Simulation summary

r2SCAN meta-GGA predicts that the (102) surface of CaNi2Ge2 (I4/mmm) (no spin) has a work function φ of 3.61 eV.